Simulation summary

r2SCAN run on nickel boride (Ni₄B₃) in C2/c, no. 15, (110) slab, outermost layer B, subsurface B and 2 Ni finished: outer atoms move out from slab middle (B) = -0.17 Å
r2SCAN run on Mg-In-Sn compound Mg₄InSn₅ in P4/mmm, no. 123, (001) slab, outermost layer a half-occupied layer of In, subsurface Sn finished: outer atoms move out from slab middle (In) = -0.25 Å
r2SCAN run on Cu₄P₈Si in I4₁/a, no. 88, (110) slab, outermost layer Cu, subsurface P, Cu and P finished: outer atoms move out from slab middle (Cu) = -1.03 Å
r2SCAN run on fcc Pb, (110) slab, outermost layer Pb, subsurface Pb finished: outer atoms move out from slab middle (Pb) = -0.30 Å
r2SCAN run on palladium germanide (Pd₅Ge) in C2/m, no. 12, (023) slab, outermost layer PdGe, subsurface 8 Pd finished: outer atoms move out from slab middle (Ge) = -0.33 Å, outer atoms move out from slab middle (Pd) = -0.11 Å
r2SCAN run on Ti5C4N in Immm, (010) surface, ending in Ti5C4N over Ti5C4N finished: outer atoms move out from slab middle (Ti) = -0.10 Å, outer atoms move out from slab middle (C) = 0.02 Å, outer atoms move out from slab middle (N) = -0.03 Å
r²SCAN+rVV10 run on gold titanium telluride (Au₂TiTe₃) in C2/m, no. 12, (100) slab, outermost layer Au, subsurface Te finished: outer atoms move out from slab middle (Au) = -0.49 Å
r2SCAN run on NbNiP2 in Pnma, (001) surface, ending in P over Ni finished: outer atoms move out from slab middle (P) = -0.08 Å
r²SCAN+rVV10 run on PbPo in Fm3̄m, no. 225, (111) slab, outermost layer a half-occupied layer of Po, subsurface Pb finished: outer atoms move out from slab middle (Po) = 0.07 Å
r2SCAN run on YPdGa2 in Cmcm, (001) surface, ending in Ga over YPd finished: outer atoms move out from slab middle (Ga) = -0.26 Å
r2SCAN run on half-Heusler IrMnSb in F4̄3m, no. 216, (110) slab, outermost layer IrMnSb, subsurface IrMnSb finished: outer atoms move out from slab middle (Mn) = -0.07 Å, outer atoms move out from slab middle (Ir) = -0.15 Å, outer atoms move out from slab middle (Sb) = 0.09 Å
r2SCAN run on strontium titanium oxide (SrTi₂O₅) in Cmcm, no. 63, (100) slab, outermost layer SrTi₂O₅, subsurface SrTi₂O₅ finished: outer atoms move out from slab middle (Sr) = 0.06 Å, outer atoms move out from slab middle (Ti) = -0.17 Å
r2SCAN run on tungsten carbide (W₂C) in Pnnm, no. 58, (010) slab, outermost layer W, subsurface C finished: outer atoms move out from slab middle (W) = -0.25 Å
r²SCAN+rVV10 run on InAl2Sb3 in Cc, (010) surface, ending in InAlSb2 over Al2Sb2 finished: outer atoms move out from slab middle (Sb) = 0.28 Å, outer atoms move out from slab middle (In) = -0.52 Å, outer atoms move out from slab middle (Al) = -0.58 Å
r2SCAN run on strontium ruthenium oxide (SrRu₂O₈) in R3̄, no. 148, (0001) slab, outermost layer O, subsurface 3 O finished: outer atoms move out from slab middle (O) = -0.05 Å
r²SCAN+rVV10 run on C₂₂H₂₄CuN₄O₄ in P1̄, no. 2, (111̄) slab, outermost layer O (out of CONH), subsurface a half-occupied layer of C₂O₂H₄, 2 C, CH₃, CNH (out of CONH) and CH finished: outer atoms move out from slab middle (O) = -0.30 Å
r2SCAN run on LaRh2Si2 in I4/mmm, (001) surface, ending in half a plane of La over Si finished: outer atoms move out from slab middle (La) = -0.28 Å
r2SCAN run on palladium telluride (PdTe) in R3m, no. 160, (112̄0) slab, outermost layer Te, subsurface Pd finished: outer atoms move out from slab middle (Te) = 0.07 Å
r2SCAN run on Ag2S2O7 in P-1, (001) surface, ending in half a plane of O over half a plane of O and S finished: outer atoms move out from slab middle (O) = -0.12 Å
r2SCAN run on Sr2Sn in Pnma, (101) surface, ending in Sr over Sn finished: outer atoms move out from slab middle (Sr) = -0.10 Å
r²SCAN+U run on NiO₉S₃ in Cc, no. 9, (010) slab, outermost layer a half-occupied layer of Ni, subsurface O finished: outer atoms move out from slab middle (Ni) = -2.23 Å
r2SCAN run on Zr2Ga3 in Fdd2, (010) surface, ending in half a plane of Ga over Zr finished: outer atoms move out from slab middle (Ga) = -0.01 Å
r²SCAN+rVV10 run on AgBS₂ in C2/c, no. 15, (111̄) slab, outermost layer S, subsurface B finished: outer atoms move out from slab middle (S) = 0.17 Å
r²SCAN+rVV10 run on barium indium phosphide (Ba₄InP₄) in P4₂/nmc, no. 137, (100) slab, outermost layer Ba (out of BaP), subsurface P (out of BaP) and Ba₂InP₂ finished: outer atoms move out from slab middle (Ba) = -0.12 Å